- PbIn2F4, neutral vacancy on the Pb sublattice (V_Pb) in a sheet, 28 atoms per supercell: HISS (remark: doubtful) CBM depth below vacuum 4.90 eV
- orthorhombic Hg2MgS3 (Imm2, no. 44), (010) face, 12.3 Å thick: r²SCAN CBM depth below vacuum 4.86 eV